MnMoN2 [R3m, rhombohedral]
functional: DFT (r2SCAN)
theoretical density: 7.42 g/cm³
E_coh per atom: 5.25 eV/atom

La2SnSbTe2 [P-4m2, tetragonal]
functional: r²SCAN+rVV10
theoretical density: 6.88 g/cm³
energy relative to competing phases: 34 meV per atom
E_coh per atom: 4.68 eV/atom
DOS at the Fermi level: 0.48 per eV per atom

ZnAl3ZrN5 [R3m, rhombohedral]
functional: r²SCAN+rVV10
theoretical density: 4.59 g/cm³
energy relative to competing phases: 32 meV per atom
E_coh per atom: 5.73 eV/atom

HgGaAlTe4 [I-4, tetragonal]
functional: r²SCAN+rVV10
theoretical density: 5.98 g/cm³
E_coh per atom: 2.90 eV/atom

AgBiSCl2 [Cmcm, orthorhombic]
functional: r²SCAN+D4
theoretical density: 5.84 g/cm³
energy relative to competing phases: -24 meV per atom

Sc3ZrC3 [Amm2]
functional: r²SCAN+rVV10
theoretical density: 4.19 g/cm³
energy relative to competing phases: 54 meV per atom
E_coh per atom: 6.67 eV/atom
DOS at the Fermi level: 0.21 per eV per atom

LiPd2H2 [I4/mmm], no spin
functional: DFT (r2SCAN)
theoretical density: 7.43 g/cm³
DOS at the Fermi level: 0.256 per eV per atom

KMn4As3 [P4/mmm]
functional: r²SCAN+rVV10
theoretical density: 4.67 g/cm³
energy relative to competing phases: -26 meV per atom
E_coh per atom: 3.54 eV/atom